Sr3GeO5 (No. 130) by r2SCAN0 -> formation energy -2.8 eV per atom
Ca5Ga2Sb6 (No. 55) by r2SCAN+rVV10 -> formation energy -0.9 eV per atom
BaYCd4 (P6/mmm) by r2SCAN -> formation energy -0.4 eV per atom
Nd2Mg (No. 63) by r2SCAN -> formation energy -0.1 eV per atom
InAlTe2 (No. 140) by r2SCAN+rVV10 -> formation energy -0.5 eV per atom
Au2InGaO4 (No. 164) by HSE06 -> formation energy -1.0 eV per atom
LiMn6O12 (No. 1) by r2SCAN -> formation energy -2.0 eV per atom
Bi2CdO4 (No. 141) by HSE06 -> formation energy -1.1 eV per atom
La2HgS4 (No. 122) by r2SCAN -> formation energy -1.8 eV per atom
Dy3Cu3Sb4 (No. 220) by HSE06 -> formation energy -0.9 eV per atom
Ba7Mo4O19 (No. 12) by HSE06 -> formation energy -2.6 eV per atom
MgPdF6 (No. 225) by r2SCAN -> formation energy -2.3 eV per atom
Sr4ZnIr3O12 (No. 2) by r2SCAN -> formation energy -1.9 eV per atom
Co2Ge (Pnma) by r2SCAN+rVV10 -> formation energy 0.0 eV per atom
LaAsP (No. 14) by r2SCAN+rVV10 -> formation energy -1.2 eV per atom
Tl2Mn3F8 (No. 166) by r2SCAN+U -> formation energy -2.6 eV per atom
rhombohedral LaWN3 by r2SCAN -> formation energy -1.2 eV per atom
HfS3 (No. 11) by r2SCAN+rVV10 -> formation energy -1.4 eV per atom
MgGeAs2 (No. 122) by HSE06+D3 -> formation energy -0.3 eV per atom
Mn3FeGe2 (Amm2) by r2SCAN -> formation energy -0.1 eV per atom
Au4Cd9 (I4/mmm) by r2SCAN -> formation energy -0.2 eV per atom
Hf4Zr4N5 (Pmm2) by r2SCAN -> formation energy -1.5 eV per atom
ScTi2O5 (C2/c) by PBEsol -> formation energy -3.2 eV per atom
Sr2Ti6O11N2 (No. 8) by r2SCANh -> formation energy -3.1 eV per atom
BaPd2Sn (No. 59) by PBEsol -> formation energy -0.7 eV per atom
ThBC (No. 91) by r2SCAN -> formation energy -0.6 eV per atom
La2Hg3 (No. 139) by r2SCAN -> formation energy -0.5 eV per atom
V2Si4O11 (No. 2) by r2SCAN+U -> formation energy -2.9 eV per atom
Li2HfP2 (No. 115) by r2SCAN+rVV10 -> formation energy -0.8 eV per atom
half-Heusler NdNiBi by r2SCAN+rVV10 -> formation energy -0.7 eV per atom
Sn3SiO8 (No. 154) by r2SCAN -> formation energy -1.8 eV per atom
LaCu3 (No. 63) by r2SCAN -> formation energy -0.1 eV per atom